Compound; Space group; Case; Method; Remark; Result
2H-MoSe2; -; Cl_Se, using elemental reference phases for the atomic chemical potentials; r2SCAN+rVV10 with HSE06 band edges; not checked against measurements; "ΔHf (EF = E_VBM + Eg/2) 0.33 eV; most stable charge state with the Fermi level at midgap 1 e"
2H-MoS2; -; C_i, using elemental reference phases for the atomic chemical potentials; r2SCAN+rVV10 with HSE06 band edges; "a lower state may be missing; not checked against measurements"; "ΔHf (EF = E_VBM + Eg/2) 3.69 eV; most stable charge state with the Fermi level at midgap -1 e"
B4 ZnO; -; vanadium-on-Zn substitution, using elemental reference phases for the atomic chemical potentials; rev-vdW-DF2 with HSE06 band edges; "an unsure finite-size correction; not checked against measurements"; "ΔHf (EF = E_VBM + Eg/2) -2.69 eV; most stable charge state with the Fermi level at midgap 3 e"
ordered Hf0.5Zr0.5O2; P2_1; S_O, ordered alloy, 2a site coordinated by 2 Zr, 1 Hf and 1 O at an average distance of 2.21 Å, chemical potentials set to those of the pure elements; r2SCAN with HSE06 band edges; not checked against measurements; "ΔHf (EF = E_VBM + Eg/2) 5.12 eV; most stable charge state with the Fermi level at midgap 0.00 e"
diamond (C); -; Li_i, using elemental reference phases for the atomic chemical potentials; rev-vdW-DF2 with HSE06 band edges; "a lower state may be missing; not checked against measurements"; "ΔHf (EF = E_VBM + Eg/2) 6.59 eV; most stable charge state with the Fermi level at midgap 1 e"
wurtzite BeO; -; Si_Be, using elemental reference phases for the atomic chemical potentials; r2SCAN with HSE06 band edges; "an unsure finite-size correction; not checked against measurements"; "ΔHf (EF = E_VBM + Eg/2) 4.28 eV; most stable charge state with the Fermi level at midgap 2 e"
cubic SrTiO3; Pm-3m; Si on Sr's site, with the pure elements as reservoirs; HSE06; "the perfect host is probably unstable at 0 K; not checked against measurements"; "ΔHf (EF = E_VBM + Eg/2) 1.67 eV; most stable charge state with the Fermi level at midgap 2 e; formation energy at the VBM for charge state +2 -1.66 eV; formation energy at the VBM for charge state 0 4.84 eV"
monoclinic ZrO2; P21/c; interstitial C, with the pure elements as reservoirs; rev-vdW-DF2 with HSE06 band edges; "a lower state may be missing; not checked against measurements"; "ΔHf (EF = E_VBM + Eg/2) 3.76 eV; most stable charge state with the Fermi level at midgap 2 e"